Simulation summary

r2SCAN predicts that AsSc₃Te₂ [C2/m] has a reflectance (λ = 450 nm) of 30 %, a reflectance (λ = 550 nm) of 28 %, a reflectance (λ = 633 nm) of 26 % and a reflectance (λ = 650 nm) of 26 %.
r2SCAN+U gives CaCu₃Ni₄O₁₂ [Im3̄] an electric field gradient V_zz at Ca of 0.00 ×10²¹ V/m², an electric field gradient V_zz at Cu of -12.4 ×10²¹ V/m², an EFG asymmetry parameter η at the Cu site of 0.15, an absolute value of eQV_zz/h at the copper nucleus of 66.2 MHz, a highest zero-field quadrupole resonance frequency of the Cu nuclei of 33.2 MHz and an electric field gradient V_zz at Ni of -1.68 ×10²¹ V/m².